DFT-LDA run on BaSr₂Hg₃ [P-3m1] (remark: doubtful: it includes the strain energy of another functional's geometry) finished: alloy formation enthalpy from the Pm-3m parent compounds SrHg and BaHg = 6.139 meV/atom